HfSiO4 (F-43m, #216); QSGW; computed direct band gap 8.842 eV